First-principles data

According to HISS, an O vacancy–Cl complex in the interface region of SiO2 on Si(001), model no. 2 (depth in Si = 0.8 Å, relative to interface 1) (remark: one site in one model; a metastable level in HSE06; the passivant doesn't stay bonded at the defect; its rebonding leaves an atom further out short of a bond; its depth differs with its charge; the same calculation in HSE06 missed its lab check) has a thermodynamic transition level ε(+1/0) relative to the Si valence band maximum of 1.08 eV and a thermodynamic transition level ε(0/-1) relative to the Si valence band maximum of 0.79 eV.